First-principles data

crystal	symmetry	case	measured	method	remark	result
one N atom replacing one O atom in amorphous In-Ga-Zn oxide (In:Ga:Zn atomic ratio 2:3:1)	-	at an O site originally bonded to Ga at 1.84 Å, Ga at 1.87 Å, In at 2.07 Å	-	HSE	a learned potential made the glass; not checked against measurements, and a related check on crystals missed; a single hole may be bound too weakly; one site in one model	correlation energy U 0.62 eV
otherwise H-covered GaN(0001) surface at −1.5% biaxial in-plane strain	-	reaction CH3* + H* → CH4(g) (recombinative desorption) at two neighbouring top atoms (Ga-CH3 and Ga-H), H on three top atoms in four, 1.02 nm² cell	-	HSE06-D3(BJ)//r2SCAN+rVV10	r2SCAN+rVV10 missed its lab check on barriers	forward activation energy 2.63 eV; reverse activation energy from the adsorbed products 0.48 eV
Ge(001)-(2×1)-H surface with the in-plane lattice strained +1.5% from its unstrained value	-	reaction H* + H* → H2(g) (recombinative desorption) with one atom from each of two neighbouring top atoms that aren't dimerised (GeH-H and GeH-H), 2.64 nm² cell	-	r2SCAN+rVV10	-	zero-point energy difference between transition state and initial state -0.14 eV; difference in zero-point energy between the separated products and the reactant state (products minus reactant) -0.13 eV
the gas-phase ion-pair formation e⁻ + ZrH3 → ZrH2⁺ + H⁻ + e⁻	-	-	-	CCSD(T)//ωB97X-D3(BJ)	not checked against measurements	0 K thermochemical threshold energy 9.40 eV
germanium–hydrogen bond hydrolysis in Ge(OH)3-H by liquid water	-	3 further explicit waters, in pure water, associative path	-	r2SCAN-D4/SMD//B3LYP-D4	this method missed its lab check; in ωB97M-V/SMD it lies below a neighboring minimum, so is no barrier from that side	first transition-state Gibbs energy referenced to infinitely separated reactants (germanium–oxygen bond formation and 2 hydrogen transfers, 25 °C) 55.4 kJ mol⁻¹
a-Si3N4 with 4.3 NH2/nm² and 4.3 NH/nm²	-	reaction [C5H7O2]* + Ru(EtCp)(dmpd) → dmpd* + [C5H7O2]Ru(EtCp) (Ru(EtCp)(dmpd) = (2,4-dimethylpentadienyl)(ethylcyclopentadienyl)ruthenium) at a full inhibitor layer of acetylacetone (enol) (bound by Hacac + NH2* → C5H7O2* + NH3; 3.4 per nm²), 1.16 nm² cell, gas at 10 Pa	-	transition-state theory on rev-vdW-DF2//r2SCAN+rVV10	not checked against measurements; a structure isn't fully relaxed; from a constrained structure, not a true saddle; its edge-sharing tetrahedra may be unusually reactive; one patch of a glass that a learned potential made; the slab has a lower form; with estimated vibrations	log10[k(250 °C)/s⁻¹] for the adsorbed precursor state reacting -63.9
reaction Mo(C6H6)* → Mo(cyclo[CCHCHCHCHCH])* + H* on Mo(111)	-	-	-	rev-vdW-DF2	-	C-H bond length in the transition state (breaking bond) 1.74 angstrom; imaginary frequency of the transition state (magnitude, rigid slab) 780 cm^-1; Bader charge on the adsorbate in the transition state (net) -1.12 e; ZPE(TS) − ZPE(reactant state) -0.25 eV
polar orthorhombic (Pca21) ZrO2 with La on 6.25% of the cation sites and Ta on 6.25% of the cation sites	-	(001) film at +2% biaxial strain, one quasi-random Zr28La2Ta2O64 cell	-	r2SCAN+rVV10	-	ECN(O) 3.2; mean bond distance of O to its bonded neighbours 2.151 angstrom
HfZrO4	Cmmm	Ga on Hf's site, with the pure elements as reservoirs	-	r2SCAN with HSE06 band edges	not checked against measurements	formation energy ΔEf with the Fermi level at the center of the bandgap 5.98 eV; preferred defect charge q with the electron chemical potential at mid-gap -1 e
H interstitial in amorphous In-Zn-O (In:Zn = 1:5)	-	150-atom sample no. 1	-	HSE06 (relaxed in HSE06) + transition-state theory with r2SCAN prefactors	a learned potential made the glass; the activation energy is too high, to judge by measurements	activation energy of the defect's diffusivity at charge +1, 100 to 400 °C 1.26 eV; log10 of the frequency factor D0 for diffusion in cm²/s, charge +1, 100–400 °C -0.9
reaction Ir(EtCp)(cod)* + O* → Ir(cyclo[CCH2CH2CHCHCH2CH2CH])(EtCp)* + OH* on Ir(111)	-	cod: 1,5-cyclooctadiene	-	harmonic transition-state theory on RPBE//rev-vdW-DF2	a lower path, on which other bonds change too, may exist	log10 of the forward reaction rate per site in s⁻¹ at unit coverages and 200 °C -1.7; log10 of the forward reaction rate per site in s⁻¹ at unit coverages and 300 °C 0.9; log10 of the forward reaction rate per site in s⁻¹ at unit coverages and 400 °C 2.7; log10 of the reverse rate constant in s⁻¹ at 300 °C, per site at unit coverages -4.2
gas-phase reaction Lu(OiPr)3 → Lu(OH)(OiPr)2 + propene	-	-	-	transition-state theory on ωB97M-V//PBE0-D3(BJ)	not checked against measurements	log10 of the high-pressure-limit unimolecular rate constant k∞ in s⁻¹ at 200 °C -18.0; log10 of the high-pressure-limit unimolecular rate constant k∞ in s⁻¹ at 300 °C -12.6; log10 of the high-pressure-limit unimolecular rate constant k∞ in s⁻¹ at 400 °C -8.9
yttrium- and cerium-doped Pca2_1 HfO2 with the two dopants on 6.25% and 3.12% of the cation sites respectively and 1.56% of the O sites vacant for charge compensation	-	stress-free, one quasi-random Hf29Y2CeO63 cell, uniform polarization reversal with oxygen crossing the cation planes, through Pbcm	-	r²SCAN	the same calculation in r2SCAN+rVV10 missed its lab check; real films switch at far lower fields	homogeneous-switching coercive field from the path's steepest slope, forward 17.9 MV/cm; intrinsic switching field from the maximum slope of the energy path, backward 20.2 MV/cm
NbO	Pm-3m	-	formation enthalpy -405.8 kJ/mol (298 K)	rev-vdW-DF2	not checked against measurements; has imaginary modes	heat of formation -2.16 eV per atom
Al/Rh-terminated RhAl(110) with adsorbed Al(C2H5)3	-	-	-	optB88-vdW//rev-vdW-DF2	the same calculation in rev-vdW-DF2 missed its lab check on binding energies	Gibbs adsorption energy within the harmonic approximation at 200 °C and 10 Pa -0.25 eV; Gibbs adsorption energy within the harmonic approximation at 300 °C and 10 Pa 0.05 eV; Gibbs adsorption energy within the harmonic approximation at 400 °C and 10 Pa 0.35 eV
amorphous WO3 with 4.1 OH/nm² (model of the native oxide on W)	-	reaction aniline → C6H7N(H)* (in which the surface's O-H bond parts, with what it took from the surface in brackets), 1.46 nm² cell	-	HSE06-D3(BJ)//r2SCAN+rVV10	not checked against measurements; one patch of a glass that a learned potential made	reaction energy to the adsorbed products, relative to the separated reactants -1.32 eV
the gas-phase ion-pair formation e⁻ + 1-C4H8 → allyl⁺ + CH3⁻ + e⁻	-	parent molecule: 1-butene, allyl: allyl radical	-	ωB97M-V//ωB97X-D3(BJ)	not checked against measurements	0 K thermochemical threshold energy 11.14 eV
amorphous ternary oxide containing gallium and zinc in a mole ratio of 5 to 1	-	Ga atom (bonded to 4 O; 3.31 Å from the defect) at an O vacancy holding one H (charge -1; as H on metal; the missing O was bonded to 3 Ga; nearest metals Ga at 1.5 Å, Ga at 1.7 Å, Ga at 1.9 Å, Ga at 3.3 Å and Ga at 3.5 Å)	-	LAK on r2SCAN geometries	such values missed their lab check; a learned potential made the glass; metals trap two of the electrons, and in HSE06 such forms are almost never as stable as charge +1	quadrupole interaction constant C_Q of the ⁷¹Ga nucleus 23.6 MHz
adsorbate-free Ru(0001)	-	C atom (bonded to O and W; one of 3 alike) of intact adsorbed W(CO)6, coverage 0.99 per nm²	-	r2SCAN+rVV10	at best metastable, as a reacted form is lower	d(C–O) 1.14 angstrom; d(C–W) 2.01 angstrom; Δz above the uppermost heavy atom of the adsorbate-free surface 3.5 angstrom
palladium silicide (Pd2Si)	P-62m, No. 189	freestanding [0001]-oriented nanowire, 0.79 nm in diameter,, 12 atoms per repeat, as Pd8Si4	-	r²SCAN	not checked against measurements	per-atom excess energy E_exc vs. bulk (0 K) 0.867 eV per atom; excess energy per unit nominal surface area at 0 K 1.93 J/m²
(001)-oriented monoclinic HfO2 on amorphous SiO2	-	O atom (bonded to 1 Si at 1.65 Å and 2 Hf at 2.11 to 2.27 Å; 2.4 Å from the defect's centre; 0.1 Å into the amorphous SiO2 from the interface) at an O vacancy (charge 0; 0.5 Å into the monoclinic HfO2 from the interface) in a stack	-	PBEsol ΔSCF on HSE06 geometries	atoms' shifts narrowly missed their lab check; one small model of the interface	O 1s BE shift vs. the same atom without the defect 0.00 eV; initial-state contribution to the O 1s core-level shift relative to the same atom without the defect 0.11 eV; ΔEB^final(O 1s), screening term only, vs. the same atom without the defect -0.11 eV
slab model of the orthorhombic Pca21 HfO2 (101) surface (free-standing, 8 cation layers)	-	polar axis c, with 1 × (O replaced by N on the positive face and H⁺ added on the negative face) per 36 Å² cell	-	r2SCAN+rVV10	not checked against measurements; sensitive to the arrangement of H	difference in vacuum energy level, positively poled face minus negatively poled face 0.75 eV; Δ(E_vac − E_VBM) relative to the bare film (bulk VBM, mean of the two faces) -0.32 eV
TiN(111) with a full monolayer of O at the next-layer N lattice sites and 1/3 ML H bonded to O	-	reaction O-H* + Zr(NMe2)4 → O-Zr(NMe2)3* + HNMe2 (Zr(NMe2)4 = tetrakis(dimethylamido)zirconium), 0.93 nm² cell, gas at 10 Pa	-	transition-state theory on rev-vdW-DF2//r2SCAN+rVV10	this method missed its lab check on sticking probabilities; a lower, reacted state exists; from a constrained structure, not a true saddle; with estimated vibrations	log10 of the reaction probability at 250 °C 0.0
gaseous SiH2(NHtBu)2	-	-	-	PBE0-D3(BJ)	-	μ 1.22 D; highest occupied molecular orbital (HOMO) energy -6.43 eV; theoretical frontier orbital energy gap 6.19 eV; zero-point vibrational correction 774.4 kJ mol⁻¹; standard entropy S° at 298 K 502 J/(mol K); harmonic vibrational frequency of the most intense IR band 927 cm^-1
an intermediate of the gas-phase ligand exchange Ni(CH2CHCH2)2 + BH3 → NiH(CH2CHCH2) + BH2CH2CHCH2	-	singlet, with both the old and the new bonds	-	PW6B95-D3(BJ)//ωB97X-D3(BJ)	not checked against measurements	H − H(separated reactants) at 298 K -109.8 kJ mol⁻¹
pristine α-Al2O3(0001)	-	ordered monolayer of the sulfonic acid C12H26O3S (R-SO3H → RSO3* + H*, R = dodecyl, H* on a surface anion), 2.56 molecules per nm², 1 per cell	-	r2SCAN+rVV10 on rev-vdW-DF2 geometries	not checked against measurements	reaction energy per molecule relative to the uncoated surface and gas-phase molecules (negative = favorable) -3.83 eV
interstitial O near the a-Al2O3/a-InGaZn4O7 interface	-	7.0 Å into the amorphous InGaZn4O7 from interface 2, bonded to 1 In + 3 Zn at charge +2, bonded to 1 Ga + 2 In + 1 Zn at charge -2	-	HSE	one site in one model; the defect moves or rebonds away from this site; this method missed its lab check	isotropic part of the 17O hyperfine tensor at the atom with the largest spin, charge state +1 -43.3 MHz
non-crystalline In–Ga–Zn oxide with [In]:[Ga]:[Zn] = 3:2:1	-	O atom (bonded to 1 In and 2 Ga; 2.63 Å from the defect) at interstitial H (charge -1; as H on metal; nearest metals Ga at 1.6 Å, In at 2.5 Å, In at 2.7 Å, Ga at 3.2 Å and Ga at 3.3 Å)	-	r²SCAN	not checked against measurements; a learned potential made the glass; usually not the lowest form at this charge; includes a lasting rearrangement of the glass; without the cell's charged background, about 0.2 eV higher per unit of positive charge; with the core hole its sign may differ	ΔEB(O 1s, initial state) with respect to the pristine-film O average -0.17 eV; O 1s binding energy shift without final-state effects, relative to the same atom in the absence of the defect -0.03 eV
aqueous-phase Ge–O bond scission by HF + H3O⁺ in the GeO2 model cluster Ge(OH)3-OGe(OH)3	-	3 further explicit waters, etchant at 1 mol/L, its parts already together, associative path	-	ωB97M-V/SMD//B3LYP-D4	this method missed its lab check	contribution of the gas-phase electronic energy to Δ‡G at T = 25 °C -129.1 kJ mol⁻¹; implicit solvation contribution to the free energy barrier at 25 °C 74.3 kJ mol⁻¹; ΔZPVE term in ΔG‡ (25 °C) 20.7 kJ mol⁻¹; finite-temperature enthalpy correction to the Gibbs free energy barrier (without ZPVE) at 25 °C -7.3 kJ mol⁻¹; contribution of the entropy of activation to ΔG‡ at 25 °C (−TΔS‡) 74.2 kJ mol⁻¹
CHNH* → CNH* + H* on the Si-terminated Mo3Si(110) surface	-	-	-	optB88-vdW//rev-vdW-DF2	not checked against measurements	reaction energy for separately adsorbed reactants and products 0.71 eV
P substituting for one Si atom in the top layer of the Co/Si-terminated CoSi2(110) surface	-	-	-	rev-vdW-DF2	-	P height above the topmost atoms of the clean surface 0.03 angstrom; P displacement from the ideal lattice site 0.13 angstrom; distance between P and the closest Co atom 2.30 angstrom; distance between P and the closest Si atom 2.47 angstrom; atoms-in-molecules (AIM) charge of phosphorus -0.42 e; maximum atomic displacement d_max in the host 0.09 angstrom
fragmentation of gas-phase GaF(NH2)⁺ to NH2⁺ and neutral GaF	-	-	-	ωB97M-V//ωB97X-D3(BJ)	not checked against measurements	dissociation energy D_0 4.39 eV